{"formula": "monoclinic AlCu4InS6", "sg": "Cm", "xc": "r2SCAN+SOC", "remark": "doubtful: it includes the strain energy of another functional's geometry", "ΔH_mix relative to Cu2AlS3 (Imm2) and Cu2InS3 (Imm2) [meV/atom]": 4.568}